Calculations on tetragonal BaPtPdIn2 [P4/nmm, tetragonal] with rev-vdW-DF2 yield a DOS within ~0.4 eV of E_F of 0.556 states/eV per atom.
With PET-OMat-S (machine-learned potential), we obtain for monoclinic Pd5Te2 [C2/m, monoclinic] an E_f of -0.29 eV per atom.
With HSE06, we obtain for cubic BaSrAl4 [F-43m, cubic] a DOS within ~0.4 eV of E_F of 0.431 states/eV per atom.
Calculations on a neutral Bi antisite on the Pd site in rhombohedral PtPd3Bi8 [R-3, rhombohedral] (24-atom cell) with HSE06 yield a DOS within ~0.4 eV of E_F of 0.415 states/eV per atom.
With SevenNet-l3i5 (machine-learned potential), we obtain for a neutral O vacancy in Zr6NO2 [Pnnm] (36-atom cell, from the pure elements) an energy of formation of 5.11 eV.
Calculations on Nb at the Zr position in hexagonal ZrCu2Ga [P6_3/mmc, hexagonal] (1 in 8) with r2SCAN+SOC yield a DOS within ~0.4 eV of E_F of 0.395 states/eV per atom.
Calculations on a neutral Ba vacancy in Ba2MgAl7 [P-4m2] (30-atom cell, from the pure elements) with r2SCAN-L (remark: doubtful: it includes the strain energy of another functional's geometry) yield an energy of formation of 3.29 eV.
With PBEsol+D3, we obtain for a wurtzite LiBr(10-10) slab (7.2 Å film) an E_surf of 0.30 J m-2.
Calculations on a rhombohedral Ni2CuAl4(11-20) slab [R-3m, rhombohedral] (4.1 Å film) with rMS-RPBEl yield a DOS within ~0.2 eV of E_F of 0.534 states/eV per atom.
With HSE06, we obtain for a (100) thin film of Ti2Pt (about 8 Å thick) a DOS within ~0.2 eV of E_F of 0.673 states/eV per atom.
Calculations on a tetragonal CaNi4Sb2(100) slab [I4/mcm, tetragonal] (7.6 Å film) with r2SCAN yield an E_surf of 1.28 J m-2.
Calculations on a monoclinic CdSnO3(010) slab [P2_1/m, monoclinic] (6.5 Å film) with LDA (remark: doubtful: it includes the strain energy of another functional's geometry) yield an E_surf of 1.34 J m-2.
With PBEsol, we obtain for an orthorhombic GaAlN2(010) slab [Pna2_1, orthorhombic] (9.4 Å film) a calculated min. direct gap of 2.419 eV.
With r2SCAN, we obtain for monoclinic NaLiV2Se4 [C2/m, monoclinic] a mean atomic volume of 18.0 Å³/atom.
With HSE06, we obtain for TaTi3Cu6Ga2 [Cm] a DOS within ~0.4 eV of E_F of 0.407 states/eV per atom, a spin polarization near E_F of -12.25 % and a highest spin moment of any atom of 1.303 μB.
With N12, we obtain for Pb at the Al position in trigonal Zr3CuAl3Si2 [P31m, trigonal] (1 in 9) (remark: doubtful: it includes the strain energy of another functional's geometry) a substitution energy E_sub of 2.22 eV.